DFT results

At the PBEsol level, Co3PdNi4 [C2/m, monoclinic] ((100) in-plane biaxial strain of +1%) shows an a-axis lattice constant of 7.884 Å, a length of lattice vector b of 3.534 Å, a c of 7.095 Å, a theoretical density of 9.725 g/cm3, a mean NN distance of 2.433 Å and a d_min(Pd–first shell) of 2.521 Å.
According to r²SCAN+D3(BJ), FeN3O3Br [P6_3mc, hexagonal] (under 2 GPa pressure) (remark: doubtful) has an orientationally averaged effective hole mass (harmonic average) of 2.607 m_e.
At the WC level, beta-CuCNS [R3m, rhombohedral] ([11-20] axis strained uniaxially by -0.8%) shows a CBM effective mass of 0.51 m_e.
According to WC, K2LiP [Cmcm, orthorhombic] has a calculated band gap of 0.96 eV.
According to LDA, GaAl5P4As2 [Cm, monoclinic] (under biaxial strain of +2% in the (001) plane, other dimensions fixed) has a CBM effective mass of 0.21 m_e.
At the PET-OMAD-S (machine-learned potential) level, W4IrRhAl6 [P-3m1, trigonal] shows a lowest ω_opt(Γ) (< 0 if imaginary) of 82.75 1/cm.
According to SevenNet-0 (machine-learned potential), ErPtO2 [R-3m, rhombohedral] has a VRH shear modulus G of 23.13 GPa, a VRH Young's modulus of 64.64 GPa, an elastic stiffness constant C11 of 124.0 GPa, an elastic stiffness constant C12 of 67.29 GPa, an elastic stiffness constant C13 of 94.55 GPa and an elastic stiffness constant C33 of 261.6 GPa.
According to PBEsol, FeSnAl [I4mm] has a volume of 15.2 Å³/atom.